First-principles data

## Li2N2Zr in P-3m1, under biaxial strain of -1.6% in the (0001) plane
PBEsol results
volume: 9.7 Å³ per atom